Calculated properties

Within GGA-PBEsol, ZnSe (F-43m) (in tension along [110], other stresses relaxed) (remark: not checked against measurements) is found to have an engineering tensile strain at the peak stress of 25 %.